{"compound": "2H-tantalum disulphide", "space_group": "P63/mmc, no. 194", "system": "(0001)-plane biaxial strain: -1.5%", "method": "DFT (LDA)", "mean density of states in a window of roughly ±0.2 eV centred on E_F [states/eV per atom]": 0.738, "E(ε) − E(0) [meV per atom]": 7.467, "half-trace of the in-plane stress tensor (compression negative) [GPa]": -4.465}